DFT results

- low-density a-InGaZnO₄ (ρ = 4.75 g/cm³), Ga atom (bonded to 4 O; 3.48 Å from the defect) at interstitial H (charge -1; as a hydroxyl; nearest metals Ga at 2.3 Å, In at 2.6 Å, Zn at 3.0 Å, Ga at 3.1 Å and In at 3.1 Å): LAK on r²SCAN geometries (remark: such values missed their lab check; a learned potential made the glass; metals trap two of the electrons, and in HSE06 such forms are almost never as stable as charge +1) ⁷¹Ga C_Q -4.0 MHz
- amorphous Ga₂O₃ (a-Ga₂O₃), Ga atom (bonded to 5 O; 2.99 Å from the defect) at interstitial H (charge +1; as a hydroxyl; nearest metals Ga at 2.2 Å, Ga at 2.3 Å, Ga at 2.6 Å, Ga at 2.9 Å and Ga at 2.9 Å): LAK on r²SCAN geometries (remark: such values missed their lab check; a learned potential made the glass; includes a lasting rearrangement of the glass) ⁷¹Ga C_Q -20.8 MHz